At the r²SCAN level, TaNiAl [P-6m2] (on the lattice of TaNiGa) shows a nearest-neighbor distance averaged over all atoms of 2.516 Å and an average Al-site bond length (3 nearest neighbors) of 2.383 Å.